First-principles data

At the GGA-PBEsol level, monoclinic B4FePd3 in Cm shows a mean distance between the palladium site and the 7 closest atoms of 2.373 angstrom.